First-principles data

Formula	Space group	System	Functional	Remark	Result
TaN	P-6m2, #187	WC-type structure, under a constant hydrostatic pressure of 8 GPa, in tension along [2-1-10], other stresses relaxed, stress and strain counted from the hydrostatic state	r2SCAN	-	relative change in volume ΔV/V0 under 1% tensile strain 0.6 %; relative change in volume ΔV/V0 under 2.5% tensile strain 1.4 %; relative change in volume ΔV/V0 under 5% tensile strain 2.9 %; relative change in volume ΔV/V0 under 7.5% tensile strain 4.3 %; relative change in volume ΔV/V0 under 10% tensile strain 5.7 %; relative change in volume ΔV/V0 under 12.5% tensile strain 7.1 %
Rh	Fm-3m	in uniaxial strain normal to (100), lateral lattice held	r2SCAN	run without spin, though a magnetic state lies lower at the highest stress; past the first instability in r2SCAN	relative change in volume ΔV/V0 under 12% tensile strain 12.0 %; relative change in volume ΔV/V0 under 15% tensile strain 15.0 %; relative change in volume ΔV/V0 under 18% tensile strain 18.0 %; relative change in volume ΔV/V0 under 21% tensile strain 21.0 %; relative change in volume ΔV/V0 under 24% tensile strain 24.0 %; relative change in volume ΔV/V0 under 27% tensile strain 27.0 %
Mo	Im-3m, #229	under a constant hydrostatic pressure of 8 GPa, in shear on (112) along [-1-11], other stresses relaxed, stress and strain counted from the hydrostatic state	r2SCAN	-	volumetric strain at a shear strain of 19.2% 1.2 %; volumetric strain at a shear strain of 21% 1.3 %
Nb	Im-3m, #229	in shear on (001) along [100], other stresses relaxed	r2SCAN	the structure may change to another form before the highest stress	volumetric strain at a shear strain of 4.4% 0.0 %; volumetric strain at a shear strain of 5.2% 0.0 %; volumetric strain at a shear strain of 6.1% 0.0 %; volumetric strain at a shear strain of 7% 0.0 %; volumetric strain at a shear strain of 10.5% 0.2 %; volumetric strain at a shear strain of 14% 0.4 %
Ru	P6_3/mmc, #194	in compression along [0001], other stresses relaxed	r2SCAN	-	change in volume when compressed to 0.8% strain -0.4 %; change in volume when compressed to 2% strain -1.0 %; change in volume when compressed to 4% strain -1.9 %; change in volume when compressed to 6% strain -2.6 %; change in volume when compressed to 8% strain -2.9 %; change in volume when compressed to 10% strain -3.0 %
MoSi2	I4/mmm, #139	C11b structure, in shear on (013) along [100], other stresses relaxed	r2SCAN	-	volumetric strain at a shear strain of 20% 3.5 %; volumetric strain at a shear strain of 21% 3.9 %; volumetric strain at a shear strain of 21.9% 4.3 %; volumetric strain at a shear strain of 22.8% 4.8 %; volumetric strain at a shear strain of 24.5% 6.5 %
Al2O3	R-3c, #167	corundum-type structure, in biaxial tension in (11-20), equal strains in the plane, free along its normal	r2SCAN	past the first instability in r2SCAN	ΔV/V0 at 10% biaxial strain 14.1 %; ΔV/V0 at 12% biaxial strain 16.7 %; ΔV/V0 at 14% biaxial strain 19.4 %; ΔV/V0 at 16% biaxial strain 21.8 %
C	Fd-3m, #227	under a constant hydrostatic pressure of 8 GPa, in tension along [100], other stresses relaxed, stress and strain counted from the hydrostatic state	r2SCAN	-	relative change in volume ΔV/V0 under 1% tensile strain 0.8 %; relative change in volume ΔV/V0 under 2.5% tensile strain 2.0 %; relative change in volume ΔV/V0 under 5% tensile strain 4.1 %; relative change in volume ΔV/V0 under 7.5% tensile strain 6.4 %; relative change in volume ΔV/V0 under 10% tensile strain 8.6 %; relative change in volume ΔV/V0 under 12.5% tensile strain 11.1 %